Simulation summary

polar orthorhombic (Pca21) Hf0.5Zr0.5O2 with Be on 3.12% of the cation sites and compensating vacancies on 1.56% of the O sites ((111) film at -2% biaxial strain, one quasi-random Zr16Hf15BeO63 cell) was studied in LDA (remark: not checked against measurements), where its direction-averaged clamped-strain static permittivity equals 22.2, its out-of-plane static dielectric constant at fixed strain equals 23.0, its mean electronic dielectric constant equals 5.27, its static relative permittivity εr along the long axis a at constant strain equals 19.5, its b-axis static k value at fixed strain equals 23.4 and its polar-axis (c) static dielectric constant, strain-clamped equals 23.8. Within r2SCAN, monoclinic (P21/c) Hf0.25Zr0.75O2 with uncompensated vacancies on 6.25% of the O sites (stress-free, one quasi-random Zr24Hf8O60 cell) (remark: not checked against measurements) is found to have a direction-averaged clamped-strain static permittivity of 20.2, a mean electronic dielectric constant of 5.92, an ε_min^S (static, smallest principal value) of 16.4, an intermediate principal clamped static permittivity ε^S of 21.1 and a largest principal static dielectric constant at fixed strain of 23.1. tetragonal (P42/nmc) HfO2 with Ba on 9.38% of the cation sites and compensating vacancies on 4.69% of the O sites (stress-free, one quasi-random Hf29Ba3O61 cell) was studied in HSE06 (remark: the same calculation in r2SCAN+rVV10 missed its lab check; the tetragonal cell is distorted, and is tetragonal only on average), where its direction-averaged clamped-strain static permittivity equals 33.5, its ε_min^S (static, smallest principal value) equals 24.8, its intermediate principal clamped static permittivity ε^S equals 30.4 and its largest principal static dielectric constant at fixed strain equals 45.3. Within HSE06, monoclinic (P21/c) HfO2 with La on 12.5% of the cation sites, Ge on 6.25% of the cation sites and compensating vacancies on 3.12% of the O sites (stress-free, one quasi-random Hf26La4Ge2O62 cell) (remark: the monoclinic phase is strongly distorted) is found to have a direction-averaged clamped-strain static permittivity of 19.4, an ε_min^S (static, smallest principal value) of 16.3, an intermediate principal clamped static permittivity ε^S of 20.3 and a largest principal static dielectric constant at fixed strain of 21.6. Within PBEsol, monoclinic HfO2 (P21/c) alloyed with Ti at 6.25% of the metal sites (in-plane lattice fixed to the polar phase's (001) plane at +3% biaxial strain, most stable orientation of this phase, one Hf30Ti2O64 special quasirandom structure) (remark: not checked against measurements) is found to have a direction-averaged clamped-strain static permittivity of 19.8, a low-frequency clamped dielectric constant normal to the film, long and twofold axes in-plane of 22.5, a mean electronic dielectric constant of 5.07, an ε_min^S (static, smallest principal value) of 16.4, an intermediate principal clamped static permittivity ε^S of 20.4 and a largest principal static dielectric constant at fixed strain of 22.6. tetragonal P42/nmc ZrO2 with N occupying 3.12% of anion sites and compensating V_O on 1.56% of O sites (in its most stable orientation for a coherent match to the (001) plane of the polar polymorph under 0% biaxial strain, Zr32O61N2 supercell) was studied in r2SCAN (remark: the same calculation in r2SCAN+rVV10 missed its lab check), where its direction-averaged clamped-strain static permittivity equals 52.0, its out-of-plane static permittivity at fixed strain, fourfold axis in plane equals 67.6, its ε_min^S (static, smallest principal value) equals 19.4, its intermediate principal clamped static permittivity ε^S equals 60.6 and its largest principal static dielectric constant at fixed strain equals 75.9. Hf0.5Zr0.5O2:(Sc,Ta) in the polar Pca2₁ phase, on 3.12% and 3.12% of cation sites respectively (σ = 0, single SQS configuration, Hf15Zr15ScTaO64) was studied in PBEsol, where its direction-averaged clamped-strain static permittivity equals 24.5, its static relative permittivity εr along the long axis a at constant strain equals 21.5, its b-axis static k value at fixed strain equals 27.0 and its polar-axis (c) static dielectric constant, strain-clamped equals 24.9. Within r2SCAN+rVV10 with PBEsol's Born charges and ε∞, rutile TiO2 with 1 Al for Ti and 1 interstitial H in 8 formula units (lowest arrangement found, (110) film clamped to the lattice of MoO2, space group P1, the ideal rutile cell's axes a ≤ b, single domain at 0 K and fixed strain) (remark: this method missed its lab check; undoped rutile TiO2 comes out much too soft) is found to have an average total (electronic + ionic) dielectric constant of 50.0, a static relative permittivity along the film normal of 49.9, an εs along a of 40.3, a b-axis static k value of 42.1 and a static permittivity εc of 67.5. Within r2SCAN+rVV10, monoclinic (P21/c) Hf0.5Zr0.5O2 with Mo on 12.5% of the cation sites and compensating vacancies on 6.25% of the cation sites (stress-free, one quasi-random Zr14Hf12Mo4O64 cell) is found to have a direction-averaged clamped-strain static permittivity of 20.5, an ε_min^S (static, smallest principal value) of 16.5, an intermediate principal clamped static permittivity ε^S of 22.5 and a largest principal static dielectric constant at fixed strain of 22.7. Within HSE06, monoclinic Hf0.5Zr0.5O2, space group P21/c, with In on 6.25% and Ta on 6.25% of cation sites (σ = 0, single SQS configuration, Hf14Zr14In2Ta2O64) is found to have a direction-averaged clamped-strain static permittivity of 18.6, an ε_min^S (static, smallest principal value) of 15.5, an intermediate principal clamped static permittivity ε^S of 19.3 and a largest principal static dielectric constant at fixed strain of 21.0. charge-compensated Mg-doped tetragonal ZrO2 (P42/nmc) with Mg on 9.38% of cation sites and vacancies on 4.69% of O sites (σ = 0, single SQS configuration, Zr29Mg3O61) was studied in PBEsol (remark: the same calculation in r2SCAN+rVV10 missed its lab check), where its direction-averaged clamped-strain static permittivity equals 39.7, its ε_min^S (static, smallest principal value) equals 23.5, its intermediate principal clamped static permittivity ε^S equals 46.5 and its largest principal static dielectric constant at fixed strain equals 49.1. the perovskite phase of KTaO3 ((001) film at +1% biaxial strain, space group Amm2, pseudocubic axes a ≤ b, single domain at 0 K and fixed strain) was studied in PBEsol (remark: the same calculation in r2SCAN+rVV10 missed its lab check; the cell is polar, so this may be a frozen ferroelectric's response; the soft mode is very sensitive to the pseudopotentials), where its average total (electronic + ionic) dielectric constant equals 97.0, its static relative permittivity along the film normal equals 93.5, its εs along a equals 98.7, its b-axis static k value equals 98.8 and its static permittivity εc equals 93.5. the P21/c monoclinic phase of Hf0.5Zr0.5O2 with Ga dopants at 6.25% of cation sites and charge-neutralizing O vacancies at 1.56% of sites (in-plane lattice fixed to the polar phase's (001) plane at +2% biaxial strain, most stable orientation of this phase, one Hf15Zr15Ga2O63 special quasirandom structure) was studied in r2SCAN+rVV10 (remark: not checked against measurements), where its direction-averaged clamped-strain static permittivity equals 18.4, its low-frequency clamped dielectric constant normal to the film, long and twofold axes in-plane equals 20.6, its mean electronic dielectric constant equals 4.65, its ε_min^S (static, smallest principal value) equals 15.7, its intermediate principal clamped static permittivity ε^S equals 18.8 and its largest principal static dielectric constant at fixed strain equals 20.8. Ruddlesden-Popper Ba2HfO4 ((001) film at -2% biaxial strain, space group I4/mmm, the ideal Ruddlesden-Popper cell's axes a ≤ b, single domain at 0 K and fixed strain) was studied in r2SCAN+rVV10 with PBEsol's Born charges and ε∞ (remark: not checked against measurements), where its average total (electronic + ionic) dielectric constant equals 23.3, its static relative permittivity along the film normal equals 20.4, its εs along a equals 24.8, its b-axis static k value equals 24.8 and its static permittivity εc equals 20.4. Within PBEsol, La-doped polar orthorhombic ZrO2 (Pca2₁) with La on 6.25% of cation sites and charge-compensating vacancies on 1.56% of O sites ((001)-oriented film at 0% biaxial strain, single Zr30La2O63 special quasirandom structure) (remark: not checked against measurements) is found to have a direction-averaged clamped-strain static permittivity of 27.5, an out-of-plane static dielectric constant at fixed strain of 29.8, a mean electronic dielectric constant of 5.46, a static relative permittivity εr along the long axis a at constant strain of 23.5, a b-axis static k value at fixed strain of 29.2 and a polar-axis (c) static dielectric constant, strain-clamped of 29.8. the tetragonal polymorph of Hf0.5Zr0.5O2 (P42/nmc) with tin replacing 6.25% of the host cations (σ = 0, single SQS configuration, Hf15Zr15Sn2O64) was studied in r2SCAN (remark: the same calculation in r2SCAN+rVV10 missed its lab check; the tetragonal cell is distorted, and is tetragonal only on average; functionals disagree widely), where its direction-averaged clamped-strain static permittivity equals 38.3, its ε_min^S (static, smallest principal value) equals 18.2, its intermediate principal clamped static permittivity ε^S equals 44.3 and its largest principal static dielectric constant at fixed strain equals 52.5. the P21/c monoclinic phase of ZrO2 with Sr dopants at 3.12% of cation sites and charge-neutralizing O vacancies at 1.56% of sites (in-plane lattice fixed to the polar phase's (111) plane at +2% biaxial strain, most stable orientation of this phase, one Zr31SrO63 special quasirandom structure) was studied in r2SCAN (remark: not checked against measurements), where its direction-averaged clamped-strain static permittivity equals 21.7, its out-of-plane static permittivity at fixed strain, long axis about 55° and twofold axis about 55° from the film normal, with the normal inside the obtuse monoclinic angle equals 22.8, its mean electronic dielectric constant equals 4.94, its ε_min^S (static, smallest principal value) equals 18.3, its intermediate principal clamped static permittivity ε^S equals 23.1 and its largest principal static dielectric constant at fixed strain equals 23.6. Within PBEsol, Yb-doped polar orthorhombic ZrO2 (Pca2₁) with Yb on 18.8% of cation sites and charge-compensating vacancies on 4.69% of O sites (σ = 0, single SQS configuration, Zr26Yb6O61) (remark: the polar phase is strongly distorted) is found to have a direction-averaged clamped-strain static permittivity of 29.8, a static relative permittivity εr along the long axis a at constant strain of 25.0, a b-axis static k value at fixed strain of 27.4 and a polar-axis (c) static dielectric constant, strain-clamped of 36.9. orthorhombic Pca2_1 Hf0.5Zr0.5O2 doped with Si on 6.25% of the cation sites, with uncompensated vacancies on 3.12% of the O sites (σ = 0, single SQS configuration, Hf15Zr15Si2O62) was studied in LDA (remark: not checked against measurements), where its direction-averaged clamped-strain static permittivity equals 26.5, its mean electronic dielectric constant equals 5.62, its static relative permittivity εr along the long axis a at constant strain equals 19.5, its b-axis static k value at fixed strain equals 28.3 and its polar-axis (c) static dielectric constant, strain-clamped equals 31.7. Within r2SCAN, the P21/c monoclinic phase of ZrO2 with Sm dopants at 6.25% of cation sites and charge-neutralizing O vacancies at 1.56% of sites (σ = 0, single SQS configuration, Zr30Sm2O63) is found to have a direction-averaged clamped-strain static permittivity of 20.0, an ε_min^S (static, smallest principal value) of 17.0, an intermediate principal clamped static permittivity ε^S of 20.6 and a largest principal static dielectric constant at fixed strain of 22.5. Within r2SCAN+rVV10, 12.5% Ce-substituted polar orthorhombic HfO2 (Pca21) with layer-by-layer dopant filling of adjacent cation planes normal to a (Hf28Ce4O64 periodic cell, no epitaxial constraint, relaxed lattice) is found to have a direction-averaged clamped-strain static permittivity of 23.4, a static relative permittivity εr along the long axis a at constant strain of 20.6, a b-axis static k value at fixed strain of 24.9 and a polar-axis (c) static dielectric constant, strain-clamped of 24.8. Within LDA, the perovskite phase of CaZrO3 (0% biaxially strained (110) film, P-1 structure, pseudo-cubic axes a ≤ b, single-domain fixed-strain response at 0 K) (remark: not checked against measurements) is found to have an average total (electronic + ionic) dielectric constant of 39.8, a static relative permittivity along the film normal of 47.6, an εs along a of 62.0, a b-axis static k value of 28.6 and a static permittivity εc of 28.7. ZrO2 in the polar orthorhombic Pca2_1 structure with Mo replacing 6.25% of the cations and 3.12% of the cation sites left empty for charge compensation (σ = 0, single SQS configuration, Zr29Mo2O64) was studied in HSE06, where its direction-averaged clamped-strain static permittivity equals 28.2, its static relative permittivity εr along the long axis a at constant strain equals 23.2, its b-axis static k value at fixed strain equals 29.3 and its polar-axis (c) static dielectric constant, strain-clamped equals 32.0. Within r2SCAN, Be-doped polar orthorhombic Hf0.5Zr0.5O2 (Pca2₁) with Be on 9.38% of cation sites and charge-compensating vacancies on 4.69% of O sites (σ = 0, single SQS configuration, Zr15Hf14Be3O61) is found to have a direction-averaged clamped-strain static permittivity of 23.0, a static relative permittivity εr along the long axis a at constant strain of 21.4, a b-axis static k value at fixed strain of 22.9 and a polar-axis (c) static dielectric constant, strain-clamped of 24.7. Within LDA, rutile-type TiO2 with 1 Al on the Ti sublattice and 1 F on the O sublattice per 8-formula-unit cell (lowest-energy ordering identified, epitaxial (110) film strained biaxially by +2%, P1, parent rutile axes with a ≤ b, single-domain state at T = 0 K, strain held fixed) (remark: the same calculation in r2SCAN+rVV10 missed its lab check; the cell is polar, so this may be a frozen ferroelectric's response; undoped rutile TiO2 comes out much too soft) is found to have an average total (electronic + ionic) dielectric constant of 176, a static relative permittivity along the film normal of 71.7, an εs along a of 176, a b-axis static k value of 166 and a static permittivity εc of 185. charge-compensated Mg-doped tetragonal Hf0.5Zr0.5O2 (P42/nmc) with Mg on 3.12% of cation sites and vacancies on 1.56% of O sites (in-plane lattice fixed to the polar phase's (111) plane at -2% biaxial strain, most stable orientation of this phase, one Zr16Hf15MgO63 special quasirandom structure) was studied in LDA (remark: the same calculation in r2SCAN+rVV10 missed its lab check; the tetragonal cell is distorted, and is tetragonal only on average), where its direction-averaged clamped-strain static permittivity equals 32.6, its clamped out-of-plane static dielectric constant, with the fourfold axis tilted about 55° from the normal equals 37.2, its ε_min^S (static, smallest principal value) equals 19.4, its intermediate principal clamped static permittivity ε^S equals 34.7 and its largest principal static dielectric constant at fixed strain equals 43.8. Within r2SCAN+rVV10, polar orthorhombic (Pca21) HfO2 with Sn on 6.25% of the cation sites ((001) film at -2% biaxial strain, one quasi-random Hf30Sn2O64 cell) (remark: not checked against measurements) is found to have a direction-averaged clamped-strain static permittivity of 19.3, an out-of-plane static dielectric constant at fixed strain of 20.5, a mean electronic dielectric constant of 4.74, a static relative permittivity εr along the long axis a at constant strain of 17.2, a b-axis static k value at fixed strain of 20.2 and a polar-axis (c) static dielectric constant, strain-clamped of 20.5. polar orthorhombic (Pca21) HfO2 with Y on 6.25% of the cation sites and compensating vacancies on 1.56% of the O sites ((111) film at +1% biaxial strain, one quasi-random Hf30Y2O63 cell) was studied in PBEsol (remark: not checked against measurements), where its direction-averaged clamped-strain static permittivity equals 23.6, its out-of-plane static dielectric constant at fixed strain equals 22.5, its mean electronic dielectric constant equals 5.06, its static relative permittivity εr along the long axis a at constant strain equals 20.6, its b-axis static k value at fixed strain equals 25.5 and its polar-axis (c) static dielectric constant, strain-clamped equals 24.7. TiO2 in the rutile structure with Al on 2 of the Ti sites and 1 O site left vacant in 8 formula units (lowest-energy configuration found, (101) film epitaxially strained to RuO2, space group P1, ideal rutile axes, single domain at 0 K and constant strain) was studied in PBEsol (remark: the same calculation in r2SCAN+rVV10 missed its lab check; undoped rutile TiO2 comes out much too soft), where its average total (electronic + ionic) dielectric constant equals 45.5, its static relative permittivity along the film normal equals 67.0, its εs along a equals 31.2, its b-axis static k value equals 29.4 and its static permittivity εc equals 75.9. Within PBEsol, polar orthorhombic (Pca21) HfO2 with La on 3.12% of the cation sites, Sc on 3.12% of the cation sites and compensating vacancies on 1.56% of the O sites (stress-free, one quasi-random Hf30LaScO63 cell) is found to have a direction-averaged clamped-strain static permittivity of 22.8, a static relative permittivity εr along the long axis a at constant strain of 20.6, a b-axis static k value at fixed strain of 24.3 and a polar-axis (c) static dielectric constant, strain-clamped of 23.5. Ba-alloyed SrZrO3 perovskite with 4 Ba on the Sr sublattice per 8 formula units (one quasi-random cell, stress-free, space group Pmm2, pseudocubic axes a ≤ b ≤ c, single domain at 0 K and fixed strain) was studied in LDA (remark: the same calculation in r2SCAN+rVV10 missed its lab check; a very soft mode makes the permittivity uncertain along one axis; its symmetry isn't settled), where its average total (electronic + ionic) dielectric constant equals 57.4, its εs along a equals 82.1, its b-axis static k value equals 47.5 and its static permittivity εc equals 42.6. Within LDA, perovskite SrTiO3 with 2 Hf for Ti in 8 formula units (one quasi-random cell, stress-free, space group Cmc21, pseudocubic axes a ≤ b ≤ c, single domain at 0 K and fixed strain) (remark: the same calculation in r2SCAN+rVV10 missed its lab check; a very soft mode makes the permittivity uncertain along one axis; functionals give different space groups; the cell is polar, so this may be a frozen ferroelectric's response; omits the quantum motion that keeps real SrTiO3 non-polar) is found to have an average total (electronic + ionic) dielectric constant of 293, an εs along a of 408, a b-axis static k value of 408 and a static permittivity εc of 61.7.